First-principles data

With r²SCAN+rVV10, we obtain for a single Cu adatom on two layers of pseudomorphic Ag on W(110) (remark: this method missed its lab check on metal adatoms; a lower site may have been missed; the added element's arrangement is assumed) an adatom adsorption energy E_ads (gas-phase atom as zero, negative if bound) of -2.956 eV.

Calculations on a perfect crystal of bcc Mo (pulled normal to (111) at 0 K with the lateral lattice held and no shear, in its smallest cell, which allows no slip) with RPBE (remark: not checked against measurements) yield an ideal tensile strength (maximum normal stress) of 40.3 GPa.

With r²SCAN+rVV10, we obtain for sphalerite-type GaN with Ca and Ge occupying 8.33% and 8.33% of the cation sublattice, respectively (zero external stress, random alloy modelled by one Ga₄₀Ca₄Ge₄N₄₈ SQS) a mean atomic charge of Ga from Bader analysis of 1.64 e, a mean atomic charge of Ge from Bader analysis of 2.03 e, a mean atomic charge of Ca from Bader analysis of 1.44 e and a mean atomic charge of N from Bader analysis of -1.66 e.

With rev-vdW-DF2, we obtain for Mg(C₅H₅)₂(s) (molecular crystal, sp. gr. P21/c, Z(primitive) = 2, assumed isotypic with the Fe analogue) (remark: this method missed its lab check on differences between like compounds) a ZPE correction to the sublimation energy of -3.6 kJ mol⁻¹.

Calculations on the reaction N-H* + Ru(EtCp)2 → N-Ru(EtCp)* + EtCpH (Ru(EtCp)2 = bis(ethylcyclopentadienyl)ruthenium) at a full inhibitor layer of CF3COOH (bound by CF3COOH + NH2* → C2O2F3* + NH3; 3.4 per nm²) on amorphous Si₃N₄ with surface densities of 4.3 NH₂ and 4.3 NH per nm² (A = 1.16 nm² per cell) with rev-vdW-DF2//r²SCAN+rVV10 (remark: not checked against measurements; its edge-sharing tetrahedra may be unusually reactive; one patch of a glass that a learned potential made; the slab has a lower form) yield an apparent barrier (transition state vs. separated reactants) of 3.53 eV, a barrier height measured from the adsorbed state of 4.10 eV, a transition-state destabilization by the inhibitor (positive if raised), inhibited minus uninhibited surface at their respective best sites of 1.91 eV, a final-state energy with products adsorbed, relative to reactants at infinite separation of 2.35 eV and an overall reaction energy, separated reactants to separated products of 2.55 eV.

With ωB97M-V/SMD//B3LYP-D4, we obtain for the intermediate in the aqueous cleavage of the Si-O bond of SiH(OSiH3)2-OSiH3 (a cluster model of hydrogen silsesquioxane) by OH⁻ (3 further explicit waters, etchant at 1 mol/L, associative path; at this point: adduct) a WBI of the Si–O bond to the leaving group of 0.51, an IAO charge on the central Si atom of 1.62 e and an IAO partial charge of the leaving oxygen atom of -1.01 e.

With r²SCAN-D4//ωB97X-D3(BJ), we obtain for the gas-phase dissociation Pt(MeCp)Me → PtMe + MeCp (remark: not checked against measurements; a ground state's spin is unsure) an energy required to break the bond at T = 0 K of 2.58 eV.

Calculations on the reaction O-H* + MoO2Cl2 → O-MoO2Cl* + HCl at a full inhibitor layer of acetic acid (bound by AcOH + OH* → C2H3O2* + H2O; 3.4 per nm²), less one molecule per cell, on amorphous WO3 with 4.1 OH per nm² (a model of tungsten's native oxide) (1.46 nm² cell) with r²SCAN+rVV10 (remark: one patch of a glass that a learned potential made) yield an interatomic distance between the reacting hydrogen and chlorine atoms at the transition state of 1.46 Å, an interatomic distance between the reacting molybdenum and oxygen atoms at the transition state of 2.15 Å, an interatomic distance between the reacting oxygen and hydrogen atoms at the transition state of 1.34 Å and an interatomic distance between the reacting molybdenum and chlorine atoms at the transition state of 2.79 Å.

Calculations on one Li atom on a free-standing pristine PtSe₂ monolayer with the octahedral 1T structure (at the energy maximum along the penetration reaction coordinate) with r²SCAN+rVV10 yield an absolute out-of-plane displacement from the sheet mid-plane of 0.24 Å, a q_Bader(Li) of 0.84 e, a site-projected moment of Li (Hirshfeld scheme) of 0.03 μB, a M_tot of 1 μB, a minimum Li–Se separation of 2.17 Å and a minimum Li–Pt separation of 2.18 Å.

Calculations on rutile SnO2 in P42/mnm with r²SCAN+rVV10 with PBEsol's Born charges and ε∞ (remark: this method missed its lab check) yield an ε(0) (at 0 K) of 11.6.

Calculations on BCl₃ on hydroxyl-covered wurtzite ZnO (10-10) with μ1-OH, bridging OH and H₂O densities of 3.0, 3.0 and 3.0 nm⁻², respectively (coverage 0.75 per nm², reacted: split into BOHCl2 (with OH from the surface, unbound) and Cl (on Zn), 1 B-Cl bond opened) with r²SCAN+rVV10 (remark: not checked against measurements; other products may be lower) yield a reactive adsorption energy from the gas (negative if exothermic) of -1.99 eV.

Calculations on a regular Si-O bond near the interface of SiO2 on the polar faces of 4H-SiC (0.1 Å into the amorphous SiO2 from interface 1, the Si face, (0001), of 4H-SiC against SiO2, total charge 0, reaction: Si-O + H2O → Si-OH + H-O) with HSE06 + transition-state theory with a kT/h prefactor (remark: one path at one site in one model; the bonds that change differ from those named; not checked against measurements) yield a log₁₀ of the forward reaction rate (s⁻¹) including zero-point energy at 125 °C of -52.6, a log₁₀ of the forward reaction rate (s⁻¹) including zero-point energy at 400 °C of -25.6, a log10 of the ZPE-corrected reverse rate constant in s⁻¹ at 125 °C of 10.5 and a log10 of the ZPE-corrected reverse rate constant in s⁻¹ at 400 °C of 11.7.

With DFT-r2SCAN, we obtain for an O atom (bonded to 1 In, 1 Ga and 1 Zn; 3.05 Å from the defect) at interstitial H (charge -1; as H on metal; nearest metals Ga at 1.5 Å, Ga at 3.2 Å and In at 4.0 Å) in a-InGaZnO₄ (low density, 4.75 g/cc) (remark: such values missed their lab check; a learned potential made the glass; usually not the lowest form at this charge) a ¹⁷O quadrupolar coupling constant C_Q of 5.88 MHz and a ηQ of 0.28.

Calculations on the reaction [C5H7O2]* + Ru(EtCp)2 → EtCp* + [C5H7O2]Ru(EtCp)* (Ru(EtCp)2 = bis(ethylcyclopentadienyl)ruthenium) at a full inhibitor layer of acetylacetone (enol) (bound by Hacac + OH* → C5H7O2* + H2O; 3.6 per nm²) on amorphous Al₂O₃ film surface with an areal OH density of 7.2/nm² (A = 1.11 nm² per cell) with rev-vdW-DF2//r²SCAN+rVV10 (remark: not checked against measurements; a surface atom is drawn up, over an unknown barrier; crowded by its periodic images; from a constrained structure, not a true saddle; one patch of a glass that a learned potential made; the slab has a lower form) yield a barrier height measured from the adsorbed state of 4.12 eV.

With transition-state theory on CCSD(T)//PBE0-D3(BJ), we obtain for the gas-phase reaction ZnCp2 + H2O → ZnCp(OH) + CpH (remark: not checked against measurements; the barrier from the reactants' complex may be much higher) a log10(k′/s⁻¹), with k′ the pseudo-first-order rate constant at 100 Pa co-reactant and 200 °C of -2.6, a log10(k′/s⁻¹), with k′ the pseudo-first-order rate constant at 100 Pa co-reactant and 300 °C of -1.8 and a log10(k′/s⁻¹), with k′ the pseudo-first-order rate constant at 100 Pa co-reactant and 400 °C of -1.2.

Calculations on orthorhombic titanium diphosphide (TiP₂) in Pnma (after r2SCAN structural relaxation, unit cell with b < a < c) with LAK + Boltzmann transport with a constant mean free path (remark: the same calculation in r2SCAN missed its lab check; so anisotropic that a polycrystal's value can lie far from the mean) yield an apparent carrier concentration from the magnitude of the mean Hall coefficient at 295 K of 0.503 ×10²² cm⁻³ and a μH/λ at 295 K (mean free path λ in nm) of 2.98 cm² V⁻¹ s⁻¹.